- amorphous phase of In-Ga-Zn-O with 1:1:2 cation stoichiometry, O atom (bonded to 1 Ga and 2 Zn; 2.74 Å from the defect) at interstitial H (charge -1; as H on metal; nearest metals Zn at 1.7 Å, In at 2.0 Å, Zn at 2.5 Å, Ga at 3.1 Å and Zn at 3.1 Å): LAK on r2SCAN geometries (remark: such values missed their lab check; a learned potential made the glass; usually not the lowest form at this charge; the sign means little, as η is near 1) ¹⁷O quadrupolar coupling constant C_Q 4.36 MHz
- amorphous phase of In-Ga-Zn-O with 3:1:1 cation stoichiometry, O atom (bonded to 2 In and 2 Zn; 3.32 Å from the defect) at an O vacancy (charge +2; the missing O was bonded to 4 In; nearest metals In at 2.3 Å, In at 2.4 Å, In at 2.5 Å, In at 2.6 Å and In at 3.6 Å): HSE06 on r2SCAN geometries (remark: such values missed their lab check; a learned potential made the glass) ¹⁷O quadrupolar coupling constant C_Q -3.68 MHz